antipolar orthorhombic (Pbca) ZrO2 with Al on 12.5% of the cation sites and compensating vacancies on 3.12% of the O sites, with the dopants filling adjacent cation planes in turn, normal to the polar phase's a axis, σ = 0, Zr28Al4O62 supercell / HSE06 on r2SCAN+rVV10 geometries (remark: not checked against measurements) / computed bandgap energy (counting any defect levels) 5.10 eV
(0001) face of hexagonal-phase La2O3 after hydroxylation, with OH at an areal density of 10.0 nm⁻², Zr atom (in C6H16N2Zr; bonded to 2 N, and to 3 O of the surface) of the adsorbed product of the step O-H* + O-Zr(NEtMe)3* → (O)2Zr(NEtMe)2* + HNEtMe (earlier: Zr(NEtMe)4 binds at O-H and loses NEtMe as HNEtMe), at a coverage of 0.83/nm² / HSE06 ΔSCF on r2SCAN+rVV10 geometries (remark: its lab check passed, but had no case like this; one of several forms of this termination; the surface is metastable, as it has a lower form; its calibration, in a metal, may not carry over; the product may have lower forms; a little less sure, as it converged slowly; less sure for a transition metal in a compound) / E_B(Zr 3d5/2) (adsorbate-free surface E_vac = 0, calibrated to one experimental line) 183.68 eV
HfZrO4 in No. 7, complex formed by gallium substituting for hafnium and tantalum substituting for hafnium, ordered alloy, ground-state structure in each charge state / hybrid DFT (HSE06) (remark: the supercell may bias an open shell's anisotropy; its two charges lie on unlike sites or axes; a charge isn't stable at this strain; not checked against measurements) / Fermi level above E_V at which the stable charge state changes between -1 and -2, with +2% biaxial strain in the (001) plane 4.768 eV
the reaction CH3CH(CH2)NCHCH* → CH3CH(CH)NCHCH* + H* on Ni/Si-terminated NiSi(010) (axes b < a < c) / harmonic transition-state theory on r2SCAN+rVV10//rev-vdW-DF2 (remark: the same calculation in rev-vdW-DF2 missed its lab check on barriers) / log₁₀ of the forward rate constant k_f (s⁻¹) at 200 °C -0.1 / log₁₀ of the forward rate constant k_f (s⁻¹) at 300 °C 2.2 / log₁₀ of the forward rate constant k_f (s⁻¹) at 400 °C 3.8 / lg(k_rev/s⁻¹) at 300 °C, site-normalised, unit coverages 5.4
Ni3Si in No. 221, Si lattice sites left vacant at random, defect concentration 23% on the Si sublattice, 5.8 per 100 sites overall, FM starting configuration / DFT (PBEsol) / root-mean-square displacement of atoms from their ideal lattice positions 0.04 Å / maximum principal strain across cells, referenced to the volume-matched perfect crystal, with an uncertainty of up to 2 percentage points 0.7 %
amorphous Ga-Zn-O with Ga:Zn = 1:1, Ga atom (with a share of the trapped electrons; neighbours O at 1.90, 1.91 and 1.91 Å; nearest metal Ga at 2.54 Å; 1.88 Å from the defect) at an O vacancy (charge 0; the missing O was bonded to 3 Ga; nearest metals Ga at 1.5 Å, Ga at 1.9 Å, Ga at 2.1 Å, Zn at 3.2 Å and Zn at 3.6 Å) / DFT (r2SCAN) (remark: such values missed their lab check; a learned potential made the glass; includes a lasting rearrangement of the glass) / gallium-71 quadrupolar coupling C_Q -22.5 MHz / EFG asymmetry parameter η 0.50
zinc-blende AlAs, complex formed by carbon substituting for arsenic and oxygen substituting for arsenic, charge 0, atom: C with 4 Al at 1.94 to 2.03 Å, part of the defect / HSE06 ΔSCF on r2SCAN geometries (remark: such values missed their lab check; one k-point can split like atoms by about 0.3 eV) / C 1s core-level binding energy shift relative to substitutional C on the As site in charge state -1 0.45 eV
zinc-blende CdS in F-43m, Gd on Cd's site / DFT (r2SCAN) / QTAIM charge of the Gd atom with the defect in the +1 charge state 1.92 e
isolated Bi adatom at the B-type step (triangular microfacet) on Au(111) / transition-state theory on r2SCAN+rVV10 (remark: this method missed its lab check on barriers; only a scale, as the barrier is under 3 kT) / hop frequency per pathway on the terrace at 250 °C 1.7e+11 s⁻¹ / hop frequency per pathway on the terrace at 400 °C 2.9e+11 s⁻¹
SiIOCH3 adsorbed on Si-terminated HfSi(210) (axes b < c < a) / rev-vdW-DF2 / minimum adsorbate–surface O–Hf distance 2.27 Å / minimum adsorbate–surface Si–Hf distance 2.58 Å / minimum adsorbate–surface I–Hf distance 3.00 Å / C–H bond distance in the adsorbate 1.10 Å / C–O bond distance in the adsorbate 1.44 Å / O–Si bond distance in the adsorbate 1.75 Å
an extra Ag atom in amorphous Ru50Ti50, relaxed from the largest voids, mean over sites / RPBE on r2SCAN geometries (remark: not checked against measurements; a learned potential made the glass; the glass settled further at some sites) / solution energy with bulk silver as the reference state 1.22 eV
Al in No. 225, bound vacancy–sulfur pair, sulfur with 9 Al in its first coordination shell / DFT (r2SCAN) / q_Bader(S) -1.77 e / S Bader volume 22.9 Å^3